formula & case & theory & remark & result \\
\hline
diffusion of the interstitial C along the Σ5 (310)[001] symmetric tilt grain boundary in CsCl-type RhAl & - & DFT-PBEsol & not checked against measurements & migration barrier along [001] 0.58 eV; migration barrier along [13̄0] 2.03 eV; minimum migration barrier over directions, relative to the bulk value 0.05 eV; migration barrier in the easiest direction minus the bulk's, plus the segregation energy -2.80 eV \\
amorphous InGaZnO4 of low density (4.75 g/cm³) & Zn atom (bonded to 4 O at 1.90 to 2.12 Å), defect-free, quenched sample 8 & HSE06 on r²SCAN geometries & such values missed their lab check; a learned potential made the glass & ⁶⁷Zn NQCC (C_Q) 19.3 MHz \\